Calculated properties

## RbAu5 (P6/mmm, hexagonal), r2SCAN-optimized geometry
HSE06 + Boltzmann transport with a constant mean free path results
remark: not checked against measurements
orbital contribution to the transverse MR ratio (3-axis avg., B·λ = 100 T·nm): 2.3 %
orbital contribution to the transverse MR ratio (3-axis avg., B·λ = 1000 T·nm): 49 %
orbital magnetoresistance with field parallel to current (average of three axes, B times mean free path = 100 T nm): 1.1 %
orbital magnetoresistance with field parallel to current (average of three axes, B times mean free path = 1000 T nm): 19 %

## ZrAuGa (P-6m2), r2SCAN structure
r2SCAN + Boltzmann transport with a constant mean free path results
remark: not checked against measurements
orbital contribution to the transverse MR ratio (3-axis avg., B·λ = 100 T·nm): 0.80 %
orbital contribution to the transverse MR ratio (3-axis avg., B·λ = 1000 T·nm): 42 %
orbital magnetoresistance with field parallel to current (average of three axes, B times mean free path = 100 T nm): 0.31 %
orbital magnetoresistance with field parallel to current (average of three axes, B times mean free path = 1000 T nm): 12 %

## HfRe2 (P6_3/mmc, hexagonal), r2SCAN-optimized geometry
LAK + Boltzmann transport with a constant mean free path results
remark: not checked against measurements
orbital contribution to the transverse MR ratio (3-axis avg., B·λ = 100 T·nm): 1.0 %
orbital contribution to the transverse MR ratio (3-axis avg., B·λ = 1000 T·nm): 32 %
orbital magnetoresistance with field parallel to current (average of three axes, B times mean free path = 100 T nm): 0.30 %
orbital magnetoresistance with field parallel to current (average of three axes, B times mean free path = 1000 T nm): 5.6 %

## LaPt2Ge2 (P4/nmm), r2SCAN structure
r2SCAN + SOC + Boltzmann transport with a constant mean free path results
remark: not checked against measurements
orbital contribution to the transverse MR ratio (3-axis avg., B·λ = 100 T·nm): 1.9 %
orbital contribution to the transverse MR ratio (3-axis avg., B·λ = 1000 T·nm): 54 %
orbital magnetoresistance with field parallel to current (average of three axes, B times mean free path = 100 T nm): 0.57 %
orbital magnetoresistance with field parallel to current (average of three axes, B times mean free path = 1000 T nm): 12 %

## Hf3Au2Al (Fd-3m), r2SCAN structure
r2SCAN + Boltzmann transport with a constant mean free path results
remark: not checked against measurements
orbital contribution to the transverse MR ratio (3-axis avg., B·λ = 100 T·nm): 6.6 %
orbital contribution to the transverse MR ratio (3-axis avg., B·λ = 1000 T·nm): 130 %
orbital magnetoresistance with field parallel to current (average of three axes, B times mean free path = 100 T nm): 3.1 %
orbital magnetoresistance with field parallel to current (average of three axes, B times mean free path = 1000 T nm): 29 %

## ScPdGa (Pnma, orthorhombic), r2SCAN-optimized geometry with lattice parameters b < a < c
PBEsol + Boltzmann transport with a constant mean free path results
remark: not checked against measurements
orbital contribution to the transverse MR ratio (3-axis avg., B·λ = 100 T·nm): 2.2 %
orbital contribution to the transverse MR ratio (3-axis avg., B·λ = 1000 T·nm): 50 %
orbital magnetoresistance with field parallel to current (average of three axes, B times mean free path = 100 T nm): 1.0 %
orbital magnetoresistance with field parallel to current (average of three axes, B times mean free path = 1000 T nm): 16 %

## BaBi3 (Pm-3m, cubic), r2SCAN-optimized geometry
HSE06 + Boltzmann transport with a constant mean free path results
remark: not checked against measurements; without dispersion, so weakly bound layers or chains may lie too far apart; the lattice has imaginary phonons at 295 K in one or more functionals
orbital contribution to the transverse MR ratio (3-axis avg., B·λ = 100 T·nm): 2.0 %
orbital contribution to the transverse MR ratio (3-axis avg., B·λ = 1000 T·nm): 45 %
orbital magnetoresistance with field parallel to current (average of three axes, B times mean free path = 100 T nm): 0.86 %
orbital magnetoresistance with field parallel to current (average of three axes, B times mean free path = 1000 T nm): 15 %

## Lu2ReC2 (Pnma, orthorhombic), r2SCAN-optimized geometry with lattice parameters b < a < c
r2SCAN + Boltzmann transport with a constant mean free path results
remark: not checked against measurements
orbital contribution to the transverse MR ratio (3-axis avg., B·λ = 100 T·nm): 1.3 %
orbital contribution to the transverse MR ratio (3-axis avg., B·λ = 1000 T·nm): 35 %
orbital magnetoresistance with field parallel to current (average of three axes, B times mean free path = 100 T nm): 0.67 %
orbital magnetoresistance with field parallel to current (average of three axes, B times mean free path = 1000 T nm): 18 %

## PtAg3 (Pm-3m, cubic), r2SCAN-optimized geometry
r2SCAN + SOC + Boltzmann transport with a constant mean free path results
remark: not checked against measurements
orbital contribution to the transverse MR ratio (3-axis avg., B·λ = 100 T·nm): 0.98 %
orbital contribution to the transverse MR ratio (3-axis avg., B·λ = 1000 T·nm): 18 %
orbital magnetoresistance with field parallel to current (average of three axes, B times mean free path = 100 T nm): 0.17 %
orbital magnetoresistance with field parallel to current (average of three axes, B times mean free path = 1000 T nm): 4.0 %

## Cu3SbSe4 (I-42m), r2SCAN structure
HSE06 + Boltzmann transport with a constant mean free path results
remark: not checked against measurements; its Fermi surface is small, so slight doping could change this greatly
orbital contribution to the transverse MR ratio (3-axis avg., B·λ = 100 T·nm): 6.3 %
orbital contribution to the transverse MR ratio (3-axis avg., B·λ = 1000 T·nm): 240 %
orbital magnetoresistance with field parallel to current (average of three axes, B times mean free path = 100 T nm): 3.5 %
orbital magnetoresistance with field parallel to current (average of three axes, B times mean free path = 1000 T nm): 23 %

## Nb5GaSn2 (I4/mcm), r2SCAN structure
r2SCAN + SOC + Boltzmann transport with a constant mean free path results
remark: not checked against measurements
orbital contribution to the transverse MR ratio (3-axis avg., B·λ = 100 T·nm): 3.5 %
orbital contribution to the transverse MR ratio (3-axis avg., B·λ = 1000 T·nm): 70 %
orbital magnetoresistance with field parallel to current (average of three axes, B times mean free path = 100 T nm): 1.4 %
orbital magnetoresistance with field parallel to current (average of three axes, B times mean free path = 1000 T nm): 20 %

## LaPdSb2 (P4/nmm, tetragonal), r2SCAN-optimized geometry
LAK + Boltzmann transport with a constant mean free path results
remark: not checked against measurements; without dispersion, so weakly bound layers or chains may lie too far apart
orbital contribution to the transverse MR ratio (3-axis avg., B·λ = 100 T·nm): 3.3 %
orbital contribution to the transverse MR ratio (3-axis avg., B·λ = 1000 T·nm): 81 %
orbital magnetoresistance with field parallel to current (average of three axes, B times mean free path = 100 T nm): 1.5 %
orbital magnetoresistance with field parallel to current (average of three axes, B times mean free path = 1000 T nm): 21 %

## LuAlSi (Cmcm, orthorhombic), at the r2SCAN equilibrium geometry, lattice constants ordered a < c < b
LAK + Boltzmann transport with a constant mean free path results
remark: not checked against measurements
orbital contribution to the transverse MR ratio (3-axis avg., B·λ = 100 T·nm): 1.1 %
orbital contribution to the transverse MR ratio (3-axis avg., B·λ = 1000 T·nm): 38 %
orbital magnetoresistance with field parallel to current (average of three axes, B times mean free path = 100 T nm): 0.43 %
orbital magnetoresistance with field parallel to current (average of three axes, B times mean free path = 1000 T nm): 15 %

## Rh6Sn4B (P6_3/mmc, hexagonal), r2SCAN-optimized geometry
LAK + Boltzmann transport with a constant mean free path results
remark: not checked against measurements
orbital contribution to the transverse MR ratio (3-axis avg., B·λ = 100 T·nm): 1.1 %
orbital contribution to the transverse MR ratio (3-axis avg., B·λ = 1000 T·nm): 43 %
orbital magnetoresistance with field parallel to current (average of three axes, B times mean free path = 100 T nm): 0.41 %
orbital magnetoresistance with field parallel to current (average of three axes, B times mean free path = 1000 T nm): 14 %

## Pd5InSe (P4/mmm, tetragonal), r2SCAN-optimized geometry
PBEsol + Boltzmann transport with a constant mean free path results
remark: not checked against measurements
orbital contribution to the transverse MR ratio (3-axis avg., B·λ = 100 T·nm): 1.3 %
orbital contribution to the transverse MR ratio (3-axis avg., B·λ = 1000 T·nm): 37 %
orbital magnetoresistance with field parallel to current (average of three axes, B times mean free path = 100 T nm): 0.74 %
orbital magnetoresistance with field parallel to current (average of three axes, B times mean free path = 1000 T nm): 17 %

## LuAuIn (P-62m, hexagonal), r2SCAN-optimized geometry
LAK + Boltzmann transport with a constant mean free path results
remark: not checked against measurements
orbital contribution to the transverse MR ratio (3-axis avg., B·λ = 100 T·nm): 1.5 %
orbital contribution to the transverse MR ratio (3-axis avg., B·λ = 1000 T·nm): 34 %
orbital magnetoresistance with field parallel to current (average of three axes, B times mean free path = 100 T nm): 0.80 %
orbital magnetoresistance with field parallel to current (average of three axes, B times mean free path = 1000 T nm): 13 %